Simulation summary

B2GP-PLYP-D3(BJ)//ωB97X-D3(BJ) predicts that the gas-phase dissociative ionization e⁻ + NbCl5(NH3) → NbCl4(NH3) + Cl⁺ + 2 e⁻ (remark: not checked against measurements) has a minimum energy thermochemically required for the reaction at 0 K of 15.98 eV.